In5GaSe6 [Cm], sheet, 2 layers | HSE06@PBE (remark: doubtful) | electron affinity 4.20 eV
ordered Si0.5Ge0.5O2 (100) [Cmmm], 6.1 Å thick film | HSE06@PBE | electron affinity 4.67 eV
BeO [P42/mnm], (110) surface, 8.2 Å film | r²SCAN (remark: doubtful: the cell's symmetry or starting geometry may have kept it from a lower structure) | electron affinity 2.87 eV; vs experiment: BeO (P63mc): electron affinity = 1.5 eV
ordered InP0.2As0.8 (11-20) [R3m], 8.6 Å thick film | rev-vdW-DF2 | electron affinity 4.21 eV
In3P2Sb (11-20) [P3m1], 6.5 Å thick film | LDA | electron affinity 4.69 eV
CaF2 (010) [Pmc21], 12.5 Å thick film | GGA-PBEsol | electron affinity 1.93 eV
Ge2BiSb3Te8 [Pm], two-dimensional crystal, 1-layer | HSE06@PBE (remark: doubtful) | electron affinity 4.63 eV
AlGaO3 (11-20) [R3c], 7.3 Å thick film | GGA-PBEsol | electron affinity 4.80 eV
LiNH2O3 [P21/c], two-dimensional crystal, 1-layer | PBEsol+D3(BJ) | electron affinity 3.70 eV
InGaMgO4 (11-20) [R3m], 8.4 Å thick film | r²SCAN | electron affinity 3.93 eV
Al3As2Sb (11-20) [P3m1], 10.3 Å thick film | r²SCAN | electron affinity 4.37 eV
CaCd2Sb2 (10-11) [P-3m1], 7.1 Å thick film | GGA-PBEsol | electron affinity 3.76 eV
Si2CGe (100) [Pmn21], 8.4 Å thick film | LDA | electron affinity 4.66 eV
InGaS2Te (010) [Imm2], 15.0 Å thick film | r²SCAN | electron affinity 3.37 eV
ordered SnS0.75Se0.25 [Pm], two-dimensional crystal, 1-layer | rev-vdW-DF2 (remark: doubtful) | electron affinity 3.52 eV
Sn2GeSe6 [C2/m], sheet, 2 layers | r²SCAN | electron affinity 5.53 eV